Calculated properties

WC predicts that beta-trigermanium tetranitride (space group P63/m) (under biaxial strain of +2.4% in the (0001) plane) (remark: doubtful) has a m_h* (harmonic average over directions) of 2.631 mₑ.

WC predicts that a sheet of SnO (+4% uniaxial strain in its plane, at right angles to a shortest lattice vector, other dimensions held) has a m_h* (harmonic average over directions) of 1.008 mₑ, a strain energy of 0.467 meV atom⁻¹ and a uniaxial stress as force per unit width (positive for tension) of 0.193 N/m.

PBEsol gives tetragonal Sb5Sn3 (space group P4mm) (remark: doubtful: it includes the strain energy of another functional's geometry) a formation energy of 0.0 eV atom⁻¹.

PBEsol gives Sr2H2ClBr (space group P4mm) a compression modulus of 41 GPa.

PBE predicts that MoVTe4 (space group P-6m2) (+1.5% biaxial strain in the (0001) plane) has a density of states N(E) averaged over approximately E_F ± 0.2 eV of 0.265 states/eV per atom, a spin polarisation in the vicinity of the Fermi level of -41.13 % and a highest spin magnetic moment among all atomic sites of 0.850 μ_B.

PBEsol predicts that tetragonal InNaO (space group P4/mmm) (under biaxial strain of +0.5% in the (001) plane) has a density of states N(E) averaged over approximately E_F ± 0.2 eV of 0.223 states/eV per atom, a strain energy of 0.116 meV atom⁻¹ and a mean biaxial stress (tension positive) of 0.439 GPa.

PBE predicts that trigonal silicon(IV) oxide (space group P3221) (under 9 GPa) has a density of 2.971 g/cc, an average distance from each atom to its closest neighbor of 1.616 angstrom and a minimum pair distance r_min around Si sites of 1.616 angstrom. Measurements on SiO2 (β-quartz (low-temperature form, trigonal), P3121) at ambient pressure find a density of 2.65 g/cm³ (293 K).

LAK gives tetragonal CrO6W (space group P4/mmm) (under 3 GPa) a density of states N(E) averaged over approximately E_F ± 0.2 eV of 0.327 states/eV per atom.

PBEsol gives hexagonal Ge3La2Ni4Zn3 (space group P6/mmm) (under biaxial strain of +1.2% in the (0001) plane) a lattice parameter a of 5.344 angstrom, a lattice parameter c of 7.870 angstrom, a density of 7.905 g/cc, an average distance from each atom to its closest neighbor of 2.594 angstrom, a shortest Zn–neighbor distance in the first coordination shell of 2.512 angstrom and a maximum first-shell Zn–neighbour separation r_max of 2.672 angstrom.

PBE gives rhombohedral In2O6PbZr (space group R32) (under 3 GPa) a V/N of 14 A^3/atom.

LDA predicts that tetragonal Ga2P3Tl (space group I-4m2) has a calculated smallest direct gap of 0.506 eV.

PBEsol predicts that tetragonal GaNbO6Pb2 (space group P4/mmm) has a formation energy of -1.9 eV atom⁻¹.